Calculated properties

| Formula | Space group | Functional | Result |
|---|---|---|---|
| vasilite (Pd16S7) | - | r²SCAN | nearest-neighbour Pd–S distance 2.27 angstrom |
| Cs2NaAl3F12 | R-3m | r²SCAN | nearest-neighbour Al–F distance 1.76 angstrom; nearest-neighbour Na–F distance 2.28 angstrom; nearest-neighbour Cs–F distance 3.03 angstrom |
| NiScTeO6 | P42nm | r2SCAN+U | nearest-neighbour Te–O distance 1.89 angstrom; nearest-neighbour Ni–O distance 1.93 angstrom; nearest-neighbour Sc–O distance 2.04 angstrom |
| Ba3SmInS6 | R-3c | r2SCAN+rVV10 | nearest-neighbour In–S distance 2.64 angstrom; nearest-neighbour Sm–S distance 2.81 angstrom; nearest-neighbour Ba–S distance 3.16 angstrom |